{"compound": "Mg3Hg2Te5", "space_group": "R3m", "method": "SCAN0", "calculated band-gap energy [eV]": 1.81}
{"compound": "ordered InP0.75Sb0.25", "space_group": "Pmm2, No. 25", "method": "CAM-B3LYP", "calculated band-gap energy [eV]": 3.15}